{"compound": "Ge-substituted AlN (P63mc, Al-site dopant fraction 2.78%, dopant concentration 1.3×10²¹ cm⁻³)", "system": "periodically doped with neutral impurities, r2SCAN cell parameters from before doping, excluding SOC", "method": "LAK on r2SCAN geometries", "remark": "not checked against measurements; one dopant per cell can't show mixed charge states", "number of free carriers per dopant in the host's bands": 0.00}
{"compound": "bulk GaAs (F-43m) in which 1.56% of the gallium sites are occupied by thallium (impurity density 3.4×10²⁰ cm⁻³)", "system": "periodically doped with neutral impurities, r2SCAN cell parameters from before doping, excluding SOC", "method": "DFT-r2SCAN", "remark": "not checked against measurements", "number of free carriers per dopant in the host's bands": 0.00}
{"compound": "AlSb (F-43m) with Ge on 6.25% of the Al sites (1.1×10²¹ cm⁻³)", "system": "periodic array of neutral dopants, at the undoped r2SCAN+rVV10 lattice, no spin-orbit coupling", "method": "LAK on r2SCAN geometries", "remark": "not checked against measurements; one dopant per cell can't show mixed charge states", "number of free carriers per dopant in the host's bands": 0.00}
{"compound": "α-Ga₂O₃ (R-3c) containing 1.3×10²¹ cm⁻³ substitutional Ti on Ga sites (3.12% site fraction)", "system": "q = 0 dopants in a periodic supercell, undoped-host r2SCAN lattice parameters, 1 site symmetry, scalar-relativistic", "method": "HSE06 on r2SCAN geometries", "remark": "not checked against measurements; another form is close in energy, and other methods may prefer it; one dopant per cell can't show mixed charge states", "number of free carriers per dopant in the host's bands": 0.00}
{"compound": "hexagonal 2H-MoTe₂ (P63/mmc) with Te sites 2.08% occupied by S (5.4×10²⁰ dopants/cm³)", "system": "non-SOC calculation, bulk layered phase, ordered array of charge-neutral dopants, undoped lattice constants from r2SCAN+rVV10", "method": "LAK on r2SCAN+rVV10 geometries", "remark": "not checked against measurements", "number of free carriers per dopant in the host's bands": 0.00}
{"compound": "α-Ga₂O₃ (R-3c) containing 2.6×10²¹ cm⁻³ substitutional Al on Ga sites (6.25% site fraction)", "system": "periodically doped with neutral impurities, r2SCAN cell parameters from before doping, excluding SOC", "method": "TASK on r2SCAN geometries", "remark": "not checked against measurements", "number of free carriers per dopant in the host's bands": 0.00}